[r2SCAN+rVV10] self-standing TiO2(001) film of 6 cationic layers derived from the bulk brookite structure, Miller indices refer to a 9.2 × 5.4 × 5.1 Å cell, 2 O per 50 Å² cell on each surface replaced by 2 F each (remark: not checked against measurements): mean bond length of F bound to 1 cation (at the face with the lower vacuum level) = 1.77 Å, mean Bader charge of F bound to 1 cation (at the face with the lower vacuum level) = -0.61 e, mean M–(μ_2-F) bond distance on the face with the lower vacuum energy level = 2.02 Å, mean Bader (AIM) charge per F atom bonded to 2 cations at the face whose vacuum level lies lower = -0.74 e, mean M–(μ_2-O) bond distance on the face with the lower vacuum energy level = 1.80 Å, mean Bader (AIM) charge per O atom bonded to 2 cations at the face whose vacuum level lies lower = -1.05 e
[ωB97M-V//r2SCAN+rVV10] α-cristobalite SiO2(101) with 4.9 single silanols per nm², reaction O-AlMe(OiPr)* + O → O-AlMe(OCMe2)* + OH (hydrogen abstraction by a radical; following O-H* + AlMe2(OiPr) → O-AlMe(OiPr)* + CH4; the grafted Al is bonded to one O and one OH of the surface), 1.63 nm² cell (remark: not checked against measurements): energy of the separated products relative to the separated reactants = -0.27 eV
[transition-state theory with Eckart tunneling on r2SCAN-D4//ωB97X-D3(BJ)] gas-phase reaction Al(CH3)3 + Si(OH)(OSiH3)3 → Al(OSi(OSiH3)3)(CH3)2 + CH4, second reactant: a molecular model of a lone silanol; surface modeled: silica (remark: not checked against measurements; overstated, as the saddle lies below the reactants): log10 of the bimolecular rate constant in cm³/(molecule·s) at 100 °C (high-pressure limit) = -10.9, log10 of the bimolecular rate constant in cm³/(molecule·s) at 200 °C (high-pressure limit) = -12.0, log10 of the bimolecular rate constant in cm³/(molecule·s) at 300 °C (high-pressure limit) = -12.7, log10 of the bimolecular rate constant in cm³/(molecule·s) at 400 °C (high-pressure limit) = -13.2
[scalar-relativistic r2SCAN] single gas-phase pair of neutral V and Re atoms, lowest-energy state found, classical scattering from the repulsive branch, Re incident on V at rest, as a function of laboratory energy (remark: not checked against measurements): nuclear stopping power per unit atomic number density at 466 eV = 601 eV Å², nuclear stopping power per unit atomic number density at 1397 eV = 1210 eV Å², nuclear stopping power per unit atomic number density at 4655 eV = 2370 eV Å², nuclear stopping power per unit atomic number density at 13966 eV = 3870 eV Å²
[ωB97M-V//ωB97X-D3(BJ)] the gas-phase ion-pair formation e⁻ + SiH3(NMe2) → SiH3⁻ + NMe2⁺ + e⁻ (remark: not checked against measurements; a ground state's spin is unsure; the ion is taken intact, though it has a lower isomer): thermodynamic energy threshold E_thr at 0 K = 11.21 eV
[LAK on r2SCAN geometries] am-InGaZnO4, O atom (bonded to 1 Ga and 2 Zn; 2.91 Å from the defect) at interstitial H (charge +1; as a hydroxyl; nearest metals Ga at 2.5 Å, Ga at 2.6 Å, In at 2.6 Å, Ga at 2.9 Å and Zn at 3.1 Å) (remark: such values missed their lab check; a learned potential made the glass): ¹⁷O quadrupolar coupling constant C_Q = 4.72 MHz
[r2SCAN meta-GGA] In-Ga-Zn oxide (amorphous, 1:1:4 metal atomic ratio), Zn atom (bonded to 4 O at 1.95 to 2.03 Å), quenched sample no. 1, free of defects (remark: such values missed their lab check; a learned potential made the glass; the sign means little, as η is near 1): ⁶⁷Zn quadrupolar coupling constant C_Q = -16.0 MHz, asymmetry parameter η of the electric field gradient tensor = 0.92
[r2SCAN-D4//PBE0-D3(BJ)] the gas-phase reaction Be(NEtMe)2 → Be(NHMe)(NEtMe) + C2H4 (remark: not checked against measurements): Δ‡H at 298 K (one step) = 284.8 kJ mol⁻¹
[ωB97M(2)//PBE0-D3(BJ)] the gas-phase reaction Ta(CH3)3Cl2 → Ta(CH3)Cl2 + C2H6 (remark: not checked against measurements; a ground state's spin is unsure): ΔH_rxn at 298 K = 168.5 kJ mol⁻¹
[one-shot HSE06 on r2SCAN+rVV10 orbitals and geometries] freestanding (110) film of cubic-phase CeO2 (fluorite, space group Fm-3m) with a thickness of 8 cation layers, 42 Å² surface cell, 2 O swapped for NH on each of the top and bottom faces (remark: this method missed its lab check; sensitive to the arrangement of H; the k-mesh can miss a band edge): depth of the bulk valence band maximum below the average of the two surface vacuum levels = 6.05 eV
[r2SCAN+rVV10] W(CO)6 adsorbed on hydroxylated wurtzite ZnO(10-10), with 3.0 terminal OH, 3.0 bridging OH and 3.0 H2O per nm², coverage 0.75 per nm², intact: adsorbate charge state from Bader charge analysis (net charge, electron gain negative) = -0.03 e, vacuum level shift upon adsorption = 0.05 eV
[r2SCAN meta-GGA] In-Ga-Zn oxide (amorphous, 1:3:2 metal atomic ratio), O atom (bonded to 1 In and 2 Ga; 2.87 Å from the defect) at an O vacancy (charge +2; the missing O was bonded to 2 In and 1 Ga; nearest metals Ga at 2.0 Å, Ga at 2.4 Å, In at 2.4 Å, In at 3.0 Å and Ga at 3.0 Å) (remark: not checked against measurements; a learned potential made the glass; includes a lasting rearrangement of the glass; without the cell's charged background, about 0.2 eV higher per unit of positive charge; with the core hole its sign may differ): initial-state O 1s core-level shift (CLS) from the mean O binding energy in the defect-free film = -0.21 eV, change in the atom's initial-state O 1s binding energy on introducing the defect = -0.34 eV
[LAK ΔSCF on r2SCAN geometries] In-Ga-Zn oxide (amorphous, 2:1:1 metal atomic ratio), In atom (neighbours O at 2.10, 2.12, 2.12, 2.23, 2.42 and 2.52 Å; nearest metal Zn at 3.27 Å; 3.18 Å from the defect) at interstitial H (charge +1; as a hydroxyl; nearest metals Zn at 2.5 Å, In at 2.7 Å, In at 2.8 Å, In at 3.2 Å and In at 3.2 Å) (remark: not checked against measurements; a learned potential made the glass; without the cell's charged background, about 0.2 eV higher per unit of positive charge): In 3d chemical shift in binding energy, referenced to the average of all In sites in the defect-free film = 0.03 eV
[HSE06-D3(BJ)//r2SCAN+rVV10] a-Si3N4 slab terminated by NH2 (4.3 nm⁻²) and NH (4.3 nm⁻²), reaction [C2H3O2]* + Mo(NtBu)2(NMe2)2 → NMe2* + [C2H3O2]Mo(NtBu)2(NMe2) (Mo(NtBu)2(NMe2)2 = bis(tert-butylimido)bis(dimethylamido)molybdenum) at a full inhibitor layer of acetic acid (bound by AcOH + NH2* → C2H3O2* + NH3; 4.3 per nm²), less one molecule per cell,, surface cell area 1.16 nm² (remark: not checked against measurements; an unconfirmed saddle; its edge-sharing tetrahedra may be unusually reactive; one patch of a glass that a learned potential made; the slab has a lower form): TS energy relative to separated reactants = 1.39 eV, activation barrier relative to the adsorbed state = 2.42 eV
[PBE0-D3(BJ)] gaseous [Bi(OMe)3]2: shortest center-to-ligand Bi-O distance = 2.054 Å, d_max(Bi-O), center to ligand = 2.525 Å, q(Bi) of the central atom, IAO = 1.49 e, atoms-in-molecules (AIM) charge of the central Bi atom = 1.87 e, M···M distance (M = central atom) = 3.883 Å
[HSE06 hybrid DFT] Ge3≡Ge• center with its central Ge replaced by N near the interface between Al2O3 and Ge(001), at a depth of 0.3 Å in Ge, measured from interface 1 between its upper (001) face and Al2O3 (remark: one site in one model; this method missed its lab check): isotropic hyperfine coupling constant A_iso of the 73Ge nucleus with the most spin density, charge state -1 = -189.1 MHz
[r2SCAN+rVV10] Fe on Pt's site in free-standing monolayer 1T-PtSe2 (remark: a lower bound, as the guest's own compounds aren't counted; not checked against measurements): formation energy at q = 0 under platinum-rich conditions with body-centered cubic iron as the Fe source = 0.79 eV, formation energy at q = 0 under selenium-rich conditions with body-centered cubic iron as the Fe source = -0.27 eV
[r2SCAN+rVV10] Cl adsorbed on clean InP(110), coverage 12.2 nm⁻², reaction HCl(g) → Cl(surface) + 1/2 H2(g), 1.47 nm² supercell (remark: this method missed its lab check on metals; a rebuilt layer, which a real surface needn't reach): ΔE_r averaged over coverage from 0 to this value = -0.80 eV
[ωB97M-V//ωB97X-D3(BJ)] the gas-phase dissociation Si(CH2Ph)F3⁻ → Si(CH2Ph)F2⁻ + F (remark: not checked against measurements; the ion is at best metastable): dissociation energy at 0 K = 4.35 eV
[r2SCAN+rVV10//rev-vdW-DF2] WI3* → WI2* + I* on W(110) (remark: the same calculation in rev-vdW-DF2 missed its lab check; a bond is so stretched that an adsorbate may be little more than its pieces): E_TS − E_IS, with the adsorbed reactant as initial state = 0.30 eV
[r2SCAN ΔSCF on HSE06 geometries] pseudomorphic In0.5Ga0.5P on GaAs(001), mean line of the regular Ga atoms inside the In0.5Ga0.5P in a stack (remark: one small model of the interface; the alloy is an ordered stand-in; includes this model's interface dipole): Ga 2p chemical shift from the average binding energy in the bulk-like region of the GaAs = 0.16 eV
[r2SCAN+rVV10] H-terminated Si0.75Ge0.25(001)-(2×1) apart from the reaction site, pseudomorphically strained to Si (−1.0%), reaction Cl* + H* → HCl(g) (recombinative desorption) at neighbouring atoms of two dimers in one row (Si-Cl and Si-H), 2.36 nm² supercell (remark: not checked against measurements; one random arrangement of the alloy): reaction energy with products at infinite separation = 3.20 eV
[HSE06 on r2SCAN geometries] a-InZnO (In:Zn = 1:3), O atom (bonded to 1 In and 3 Zn; 3.40 Å from the defect) at an O vacancy holding one H (charge +1; as H on metal; the missing O was bonded to 1 In and 3 Zn; nearest metals Zn at 1.9 Å, Zn at 2.0 Å, In at 2.3 Å, Zn at 2.4 Å and Zn at 3.1 Å) (remark: such values missed their lab check; a learned potential made the glass): ¹⁷O quadrupolar coupling constant C_Q = 3.20 MHz
[LAK + Landauer transport] S at the Σ27 (115)[1-10] symmetric tilt grain boundary in fcc Cu, sitting substitutionally on Cu positions, solute excess counted as 3.01 solute atoms per nm² (remark: the same calculation in r2SCAN missed its lab check on pure metals' clean boundaries; may depend on the cell's size; the solute changed the boundary's structure; may not be converged): solute-induced increase in specific grain boundary resistance = 0.264 fΩ m², AR = 0.388 fΩ m², electron reflection coefficient R (mean) = 30.4 %, area-normalized Landauer conductance = 0.7839 ×10¹⁵ S/m²
[harmonic transition-state theory on r2SCAN+rVV10//rev-vdW-DF2] SiH2F2(ads) → SiHF2(ads) + H(ads) on Si-terminated IrSi(011) (axes b < a < c) (remark: the same calculation in rev-vdW-DF2 missed its lab check on barriers; the path may rise further; only an estimate, as no saddle converged; further bonds break past the saddle): lg(k_fwd/s⁻¹) at 200 °C = 11.6, lg(k_fwd/s⁻¹) at 300 °C = 11.6, lg(k_fwd/s⁻¹) at 400 °C = 11.6, log10 of the reverse rate constant in s⁻¹ at 300 °C, per site at unit coverages = -4.7, log10 of the reaction probability per gas-surface collision at 300 °C = -0.8
[PBE0-D3(BJ) on r2SCAN+rVV10 geometries] hydrogenated amorphous silicon carbide (SiC:H) with 42% H (modelled as Si40C44H60), reaction Si-H + HF → Si-F + H2 of one molecule with one Si-H bond, at one 1.49 Å bond picked for a low transition state, with the attacked Si bonded to H at 1.49, C at 1.85, C at 1.93 and C at 1.97 Å, and the leaving H to 1 Si (remark: not checked against measurements; the glass is a bond-switching model): energy of the molecular precursor state relative to the gas-phase molecule plus the empty glass = -0.25 eV
[r2SCAN+rVV10 with PBEsol's Born charges and ε∞] RP Ca2ZrO4, stress-free, space group Pbca, the ideal Ruddlesden-Popper cell's axes a ≤ b, single domain at 0 K and fixed strain: minimum eigenvalue of the total (electronic + ionic) dielectric tensor = 14.9, principal static dielectric constant ε_2 (ε_1 ≤ ε_2 ≤ ε_3) = 22.2, static relative permittivity ε_r (maximum principal value) = 23.2
[r2SCAN meta-GGA] Cl substituting for Si at the coincidence interface of tetragonal MoSi2(110) with β-Si3N4(0001), areal solute density 1/0.53 nm⁻², commensurate 3:1 surface cells, θ = 29.9°, ε(Si3N4) = 3.1%, 2.8% (remark: this method missed its lab check; an idealized interface, with no sites tried inside the Si3N4; the fracture surfaces are metastable): change in Griffith work of interfacial separation per solute atom (Rice-Wang, negative if embrittling), solute on the MoSi2 fracture surface = -1.49 eV, W_sep(segregated) − W_sep(clean) per unit area, solute on the MoSi2 fracture surface = -0.45 J/m^2
[r2SCAN+rVV10] tetragonal (P42/nmc) phase of HfO2 with cation-site Sc on 3.12% of cation sites and anion-site F on 1.56% of anion sites, cell and ions relaxed to zero stress, single Hf31ScO63F SQS cell: average QTAIM atomic charge of Sc = 2.14 e, average QTAIM atomic charge of Hf = 2.74 e, average QTAIM atomic charge of O = -1.37 e, average QTAIM atomic charge of F = -0.82 e
[PBE0-D3(BJ)//ωB97X-D3(BJ)] reactant-side complex (gas-phase oxidative addition, Rh(CH2CHCH2)(CO) + SiH2Cl2 → RhH(CH2CHCH2)(SiHCl2)(CO)), in the singlet electronic state (remark: not checked against measurements): relative enthalpy at 298 K (vs. separated reactants) = -107.7 kJ mol⁻¹
[r2SCAN+rVV10 on rescaled rev-vdW-DF2 geometries] Ni/Si-terminated NiSi(111) with one Si atom 0.3 Å below the surface replaced by Pd, axis convention b < a < c, Pd relaxes away from the substitutional site (remark: the same calculation in rev-vdW-DF2 missed its lab check on pure metals): substitution energy E_sub (Pd on the Si site, elemental solid reference states) = 0.67 eV, segregation energy relative to the equivalent site 4.9 Å below the surface (negative if this site is favored) = -0.78 eV
[rev-vdW-DF2 with spin-orbit coupling] a 5-layer stack of MoS2 in AbA CaC BcB CbC BcB stacking, sites lettered from the bottom, anions in capitals (remark: not checked against measurements): vacuum-aligned VBM at Γ (upper-side vacuum) = -5.493 eV, projected weight of the highest-energy valence band state on layer 1 from the bottom = 18 %, projected weight of the highest-energy valence band state on layer 2 from the bottom = 46 %, projected weight of the highest-energy valence band state on layer 3 from the bottom = 27 %, projected weight of the highest-energy valence band state on layer 4 from the bottom = 8 %, projected weight of the highest-energy valence band state on layer 5 from the bottom = 1 %